First-principles data

1. gas-phase dissociation WOCl4(thf)⁻ → WCl4(thf)⁻ + O, thf: tetrahydrofuran: ωB97M-V//ωB97X-D3(BJ) (remark: not checked against measurements; far from the other functionals) ΔE_diss(0 K) 7.08 eV
2. gas-phase dissociation CoCp(CO)(NMe3)⁺ → CoCp(NMe3)⁺ + CO: ωB97M-V//ωB97X-D3(BJ) (remark: not checked against measurements) ΔE_diss(0 K) 0.93 eV
3. gas-phase dissociation Ru(vtms)(CO)3⁺ → Ru(vtms)(CO)2 + CO⁺, vtms: vinyltrimethylsilane: ωB97M-V//ωB97X-D3(BJ) (remark: not checked against measurements) ΔE_diss(0 K) 8.80 eV